Simulation summary

- θ-Al2O3 (C2/m), N on O's site, charge +2, spin 1/2, on the O site with 3 Al at a mean 1.83 Å, about C1 symmetry, nucleus: Al with 3 O at 1.72 to 1.75 Å and 1 N at 1.91 Å, 1.91 Å from the atom with the most spin: HSE06 ²⁷Al nuclear quadrupole coupling constant (NQCC) 9.26 MHz, electric field gradient asymmetry parameter 0.59, spin-up minus spin-down electron count in the atom's Voronoi cell 0.003 electrons, s-projected spin magnetization within the atom's PAW sphere -0.003 electrons, PAW-sphere p spin population of the atom -0.003 electrons, d-orbital spin population in the atom's PAW sphere 0.003 electrons